r²SCAN predicts that Zn in Cu at 500 K has a free energy change per solute atom on segregation from the bulk to grain boundaries of -0.127 eV, a minimum segregation energy of -0.183 eV and an excess volume per solute atom of 1.91 Å³.